DFT results

1. cubic Al$_{12}$Mg$_{16}$Ta in No. 217: DFT-r2SCAN absorption of a small sphere in water (400 to 700 nm) 6.9 μm²/μm³, absorption of a small sphere in water (700 to 1350 nm) 2.1 μm²/μm³
2. cubic CaFeY$_{3}$ in No. 221: DFT-r2SCAN absorption of a small sphere in water (400 to 700 nm) 22 μm²/μm³, absorption of a small sphere in water (700 to 1350 nm) 6.1 μm²/μm³
3. orthorhombic CuLa$_{2}$N in No. 63: DFT-r2SCAN absorption of a small sphere in water (400 to 700 nm) 27 μm²/μm³, absorption of a small sphere in water (700 to 1350 nm) 8.1 μm²/μm³
4. rhombohedral Ca$_{2}$Pt$_{3}$Y$_{2}$ in No. 166: DFT-r2SCAN absorption of a small sphere in water (400 to 700 nm) 29 μm²/μm³, absorption of a small sphere in water (700 to 1350 nm) 7.1 μm²/μm³